DFT results

At the r2SCAN + spin-orbit coupling level, conduction-band electrons in barium aluminum oxide (Ba3Al4O9) (P-1) shows a thermopower at 300 K for a doping level of 1e+18 cm⁻³ of -393 uV/K, a thermopower at 300 K for a doping level of 1e+19 cm⁻³ of -204 uV/K and a thermopower at 300 K for a doping level of 1e+20 cm⁻³ of -64 uV/K.